Computed values

single C_Ir defect on a site 2.2 Å under the stepped (211) surface of Ir, C relaxes off the site; rev-vdW-DF2 (remark: this method missed its lab check on pure metals); ΔE_sub for C replacing Ir, with μ(C) = E(CH4, gas) − 2 E(H2, gas) and μ(Ir) = E(solid Ir) per atom 2.10 eV; impurity segregation energy, E(this site) − E(same site type 4.6 Å deep) -2.20 eV
a-InGaZnO (In:Ga:Zn = 1:3:2) with one O atom replaced by Cl, at an O site originally bonded to Ga at 1.84 Å, Zn at 1.98 Å, Ga at 2.01 Å, Zn at 2.16 Å; DFT-HSE06 (remark: a learned potential made the glass; not checked against measurements; one site in one model; a lower form of another sort isn't counted); energy of reaction of ½Cl2 with the oxygen vacancy of charge 0 to give a filled site of charge +1 (Fermi level at the bottom of the conduction band, negative if energetically favourable) -0.59 eV; energy of reaction of ½Cl2 with the oxygen vacancy of charge +2 to give a filled site of charge +1 (Fermi level at the bottom of the conduction band, negative if energetically favourable) -0.70 eV